Computed values

SevenNet-0 (machine-learned potential) predicts that Sr2MgTe3 (P-3m1) (P3m1 order with 33% unlike pairs) has an energy per atom referenced to the P-3m1-ordered phase with 33% unlike pairs of -0.001 meV atom⁻¹.